Compound & Symmetry & Functional & Density [g/cm³] & Mean distance to the nearest neighbour [Å] & Lattice constant a [Å] & Lattice constant b [Å] & Lattice constant c [Å] & Β of the conventional cell [°] \\
\hline
ScRh$_6$C$_2$Te$_2$ & #6 & PBEsol & 9.440 & 2.166 & 7.155 & 3.323 & 7.356 & 108.7 \\